Simulation summary

## alpha-Al2O3, point defect Zn_Al, lowest-energy configuration for each charge state
HSE06 hybrid DFT results
remark: the supercell may bias an open shell's anisotropy; not checked against measurements
ΔE^f (q = 0, hydrostatic, ΔV/V0 = -1.5%): 107 meV
formation energy at -2% (001) biaxial strain relative to the unstrained crystal, q = 0: 223 meV
change in defect formation energy at -1% strain under uniaxial stress along [100] for charge state 0, most favorable orientation: 20 meV
change in defect formation energy at +1% strain under uniaxial stress along [100] for charge state 0, most favorable orientation: -63 meV

## wurtzite AlN, V_N-Zn_Al, lowest-energy configuration for each charge state
HSE06 hybrid DFT results
remark: not checked against measurements
ΔE^f (q = 0, hydrostatic, ΔV/V0 = -1.5%): 15 meV
ΔE^f (q = 0, hydrostatic, ΔV/V0 = +1.5%): -26 meV
formation energy at -2% (001) biaxial strain relative to the unstrained crystal, q = 0: -32 meV
formation energy at +2% (001) biaxial strain relative to the unstrained crystal, q = 0: -62 meV
change in defect formation energy at -1% strain under uniaxial stress along [100] for charge state 0, most favorable orientation: -4 meV
change in defect formation energy at +1% strain under uniaxial stress along [100] for charge state 0, most favorable orientation: -14 meV

## alpha-quartz SiO2, point defect Zn_Si, lowest-energy configuration for each charge state
HSE06 hybrid DFT results
remark: not checked against measurements
ΔEf (q = -2, EF = E_VBM) at a hydrostatic volume change ΔV/V0 = -1.5%: 38 meV
ΔEf (q = -2, EF = E_VBM) at a hydrostatic volume change ΔV/V0 = +1.5%: -41 meV
strain-induced shift in formation energy under -2% in-plane biaxial strain on (001), q = -2, EF = E_VBM: 123 meV
strain-induced shift in formation energy under +2% in-plane biaxial strain on (001), q = -2, EF = E_VBM: -161 meV
strain-induced shift in formation energy for the lowest-energy defect orientation, uniaxial stress along [100], -1% strain, q = -2, EF = E_VBM: 5 meV
strain-induced shift in formation energy for the lowest-energy defect orientation, uniaxial stress along [100], +1% strain, q = -2, EF = E_VBM: -73 meV

## Si-I, Na_i-In_Si, lowest-energy configuration for each charge state
HSE06 hybrid DFT results
ΔE^f (q = 0, hydrostatic, ΔV/V0 = -1.5%): 229 meV
ΔE^f (q = 0, hydrostatic, ΔV/V0 = +1.5%): -223 meV
strain-induced change in formation energy of the defect in charge state 0, most favourable orientation, (001) biaxial strain of -2%: 388 meV
strain-induced change in formation energy of the defect in charge state 0, most favourable orientation, (001) biaxial strain of +2%: -370 meV
change in defect formation energy at -1% strain under uniaxial stress along [110] for charge state 0, most favorable orientation: 80 meV
change in defect formation energy at +1% strain under uniaxial stress along [110] for charge state 0, most favorable orientation: -96 meV

## beta-Si3N4, C_N-B_Si, lowest-energy configuration for each charge state
HSE06 hybrid DFT results
remark: the supercell may bias an open shell's anisotropy; not checked against measurements
ΔEf (q = +1, EF = E_VBM) at a hydrostatic volume change ΔV/V0 = -1.5%: -64 meV
ΔEf (q = +1, EF = E_VBM) at a hydrostatic volume change ΔV/V0 = +1.5%: 50 meV
strain-induced shift in formation energy under -2% in-plane biaxial strain on (001), q = +1, EF = E_VBM: 327 meV
strain-induced shift in formation energy under +2% in-plane biaxial strain on (001), q = +1, EF = E_VBM: -492 meV
strain-induced shift in formation energy for the lowest-energy defect orientation, uniaxial stress along [100], -1% strain, q = +1, EF = E_VBM: 22 meV
strain-induced shift in formation energy for the lowest-energy defect orientation, uniaxial stress along [100], +1% strain, q = +1, EF = E_VBM: -88 meV

## o-HfO2 [Pca21, no. 29], point defect Sc_Hf, lowest-energy configuration for each charge state
HSE06 hybrid DFT results
remark: not checked against measurements
ΔEf (q = -1, EF = E_VBM) at a hydrostatic volume change ΔV/V0 = -1.5%: 19 meV
ΔEf (q = -1, EF = E_VBM) at a hydrostatic volume change ΔV/V0 = +1.5%: -17 meV
strain-induced shift in formation energy under -2% in-plane biaxial strain on (001), q = -1, EF = E_VBM: -24 meV
strain-induced shift in formation energy under +2% in-plane biaxial strain on (001), q = -1, EF = E_VBM: -13 meV
strain-induced shift in formation energy for charge state q = -1 with EF at the valence band maximum, uniaxial stress along [100], ε = -1%: -22 meV
strain-induced shift in formation energy for charge state q = -1 with EF at the valence band maximum, uniaxial stress along [100], ε = +1%: 20 meV

## baddeleyite (ZrO2), V_O-Si_Zr, lowest-energy configuration for each charge state
HSE06 hybrid DFT results
remark: the supercell may bias an open shell's anisotropy; not checked against measurements
ΔEf (q = -1, EF = E_VBM) at a hydrostatic volume change ΔV/V0 = -1.5%: 60 meV
ΔEf (q = -1, EF = E_VBM) at a hydrostatic volume change ΔV/V0 = +1.5%: -44 meV
strain-induced shift in formation energy under -2% in-plane biaxial strain on (001), q = -1, EF = E_VBM: 77 meV
strain-induced shift in formation energy under +2% in-plane biaxial strain on (001), q = -1, EF = E_VBM: -162 meV
strain-induced shift in formation energy for charge state q = -1 with EF at the valence band maximum, uniaxial stress along [100], ε = -1%: 78 meV
strain-induced shift in formation energy for charge state q = -1 with EF at the valence band maximum, uniaxial stress along [100], ε = +1%: -80 meV

## InGaZnO4 [P2/m], Ga on Zn's site next to Li on Zn's site, with its cations ordered, in its lowest form at each charge
HSE06 hybrid DFT results
remark: the supercell may bias an open shell's anisotropy; not checked against measurements
ΔEf (q = +1, EF = E_VBM) at a hydrostatic volume change ΔV/V0 = -1.5%: -13 meV
ΔEf (q = +1, EF = E_VBM) at a hydrostatic volume change ΔV/V0 = +1.5%: 5 meV
strain-induced shift in formation energy under -2% in-plane biaxial strain on (001), q = +1, EF = E_VBM: -229 meV
strain-induced shift in formation energy under +2% in-plane biaxial strain on (001), q = +1, EF = E_VBM: 202 meV
strain-induced shift in formation energy for charge state q = +1 with EF at the valence band maximum, uniaxial stress along [100], ε = -1%: -22 meV
strain-induced shift in formation energy for charge state q = +1 with EF at the valence band maximum, uniaxial stress along [100], ε = +1%: 20 meV

## 3C-SiC [F-43m, no. 216], V_C-V_C, lowest-energy configuration for each charge state
HSE06 hybrid DFT results
remark: not checked against measurements
ΔE^f (q = 0, hydrostatic, ΔV/V0 = -1.5%): -65 meV
ΔE^f (q = 0, hydrostatic, ΔV/V0 = +1.5%): 43 meV
strain-induced change in formation energy of the defect in charge state 0, most favourable orientation, (001) biaxial strain of -2%: -291 meV
strain-induced change in formation energy of the defect in charge state 0, most favourable orientation, (001) biaxial strain of +2%: -124 meV
change in defect formation energy at -1% strain under uniaxial stress along [110] for charge state 0, most favorable orientation: -199 meV
change in defect formation energy at +1% strain under uniaxial stress along [110] for charge state 0, most favorable orientation: -97 meV

## wurtzite GaN [P63mc], vacancy of N, in its lowest form at each charge
HSE06 hybrid DFT results
remark: not checked against measurements
ΔEf (q = +3, EF = E_VBM) at a hydrostatic volume change ΔV/V0 = -1.5%: 225 meV
ΔEf (q = +3, EF = E_VBM) at a hydrostatic volume change ΔV/V0 = +1.5%: -227 meV
strain-induced shift in formation energy under -2% in-plane biaxial strain on (001), q = +3, EF = E_VBM: 654 meV
strain-induced shift in formation energy under +2% in-plane biaxial strain on (001), q = +3, EF = E_VBM: -307 meV
strain-induced shift in formation energy for the lowest-energy defect orientation, uniaxial stress along [100], -1% strain, q = +3, EF = E_VBM: 224 meV
strain-induced shift in formation energy for the lowest-energy defect orientation, uniaxial stress along [100], +1% strain, q = +3, EF = E_VBM: -13 meV

## periclase (MgO), point defect Nb_Mg, lowest-energy configuration for each charge state
HSE06 hybrid DFT results
remark: the supercell may bias an open shell's anisotropy; not checked against measurements
ΔEf (q = +2, EF = E_VBM) at a hydrostatic volume change ΔV/V0 = -1.5%: 128 meV
ΔEf (q = +2, EF = E_VBM) at a hydrostatic volume change ΔV/V0 = +1.5%: -122 meV
ΔEf at -2% biaxial strain in the (001) plane, lowest-energy defect orientation, q = +2, EF = E_VBM: 323 meV
ΔEf at +2% biaxial strain in the (001) plane, lowest-energy defect orientation, q = +2, EF = E_VBM: -202 meV
strain-induced shift in formation energy for the lowest-energy defect orientation, uniaxial stress along [110], -1% strain, q = +2, EF = E_VBM: 115 meV
strain-induced shift in formation energy for the lowest-energy defect orientation, uniaxial stress along [110], +1% strain, q = +2, EF = E_VBM: 27 meV

## beta-Ga2O3 [C2/m, no. 12], point defect Hg_Ga, lowest-energy configuration for each charge state
HSE06 hybrid DFT results
remark: not checked against measurements
ΔEf (q = -1, EF = E_VBM) at a hydrostatic volume change ΔV/V0 = -1.5%: 236 meV
ΔEf (q = -1, EF = E_VBM) at a hydrostatic volume change ΔV/V0 = +1.5%: -234 meV
strain-induced shift in formation energy under -2% in-plane biaxial strain on (001), q = -1, EF = E_VBM: 485 meV
strain-induced shift in formation energy under +2% in-plane biaxial strain on (001), q = -1, EF = E_VBM: -614 meV
strain-induced shift in formation energy for charge state q = -1 with EF at the valence band maximum, uniaxial stress along [100], ε = -1%: 50 meV
strain-induced shift in formation energy for charge state q = -1 with EF at the valence band maximum, uniaxial stress along [100], ε = +1%: -53 meV

## HfZrO4 [Pc, no. 7], point defect Cr_Hf, chemically ordered alloy, most stable configuration at every charge state
HSE06 hybrid DFT results
remark: the supercell may bias an open shell's anisotropy; not checked against measurements
ΔEf (q = -1, EF = E_VBM) at a hydrostatic volume change ΔV/V0 = -1.5%: -24 meV
ΔEf (q = -1, EF = E_VBM) at a hydrostatic volume change ΔV/V0 = +1.5%: 14 meV
strain-induced shift in formation energy under -2% in-plane biaxial strain on (001), q = -1, EF = E_VBM: -117 meV
strain-induced shift in formation energy under +2% in-plane biaxial strain on (001), q = -1, EF = E_VBM: 16 meV
strain-induced shift in formation energy for charge state q = -1 with EF at the valence band maximum, uniaxial stress along [100], ε = -1%: -18 meV
strain-induced shift in formation energy for charge state q = -1 with EF at the valence band maximum, uniaxial stress along [100], ε = +1%: 5 meV